With r2SCAN+rVV10, we obtain for GaN(10-10) carrying 4.1 × 10¹⁴ HF cm⁻² on a termination of one NH2 per top Ga and one H per top N (0.99 nm² surface cell) a HOMO level of the slab's upper half relative to vacuum of -5.21 eV and a vacuum-referenced CBM projected on the upper half of the slab of -2.28 eV.